DFT results

monoclinic hafnium oxide (P21/c, No. 14), tantalum in an interstitial position (Ta_{i}), net spin 1 μB at charge +4 and 0 μB at charge +3 by HSE06 (remark: the spin is unsure; an unsure charge correction; such barriers missed their lab check, and real ones can be far lower) → ΔE_b for electron capture, q = +4 (classical, from potential energy curves along the configuration coordinate) 1.31 eV, electron capture barrier from Marcus theory (initial charge state +4) 1.10 eV
GaN (gallium nitride), tungsten in an interstitial position (W_{i}), net spin 1 μB at charge +3 and 2 μB at charge +2, in a metastable form at charge +3 by HSE06 (remark: the carrier changes its orbital on the way; such barriers missed their lab check, and real ones can be far lower) → ΔE_b for electron capture, q = +3 (classical, from potential energy curves along the configuration coordinate) 0.52 eV, electron capture barrier from Marcus theory (initial charge state +3) 0.60 eV, Marcus barrier for valence-band hole capture by the +2 charge state 0.18 eV
beta-silicon nitride, iron in an interstitial position (Fe_{i}), net spin 4 μB at charge +2 and 3 μB at charge +1 by HISS (remark: such barriers missed their lab check, and real ones can be far lower) → ΔE_b for hole capture, q = +1 (classical, from potential energy curves along the configuration coordinate) 0.60 eV, Marcus barrier for valence-band hole capture by the +1 charge state 0.61 eV
InGaZnO4 (P2/m), Pt on Ga's site, with its cations ordered, net spin 1 μB at charge 0 and 0 μB at charge -1 by r2SCAN (remark: from an extrapolated curve; such barriers missed their lab check, and real ones can be far lower) → ΔE_b for hole capture, q = -1 (classical, from potential energy curves along the configuration coordinate) 0.08 eV